{"formula": "Pd4Ag", "sg": "R-3m", "case": "neutral Ag vacancy, 35-atom cell", "xc": "PBEsol+DMFT", "largest lasting moment of a d shell in the paramagnet [μB]": 0.146, "largest instantaneous moment of a d shell [μB]": 0.721}
{"formula": "(110)-oriented tetragonal Ti3MoCu2 surface", "sg": "#123", "case": "thickness t = 6.7 Å", "xc": "r2SCAN+SOC", "work function [eV]": 4.38}
{"formula": "Mg5Sc6Al", "sg": "Cmmm", "case": "neutral Sc vacancy (next to 2 Al, 6 Mg and 6 Sc), 36-atom cell, from the pure elements", "xc": "LDA", "remark": "doubtful: it includes the strain energy of another functional's geometry", "formation energy [eV]": 1.72}
{"formula": "(010)-oriented monoclinic FeAuSb4 surface", "sg": "#14", "case": "thickness t = 12.8 Å", "xc": "MS0", "density of states within about 0.2 eV of the Fermi level [states/eV per atom]": 0.343, "spin polarisation near the Fermi level [%]": 19.92, "largest spin moment on one atom [μB]": 1.585}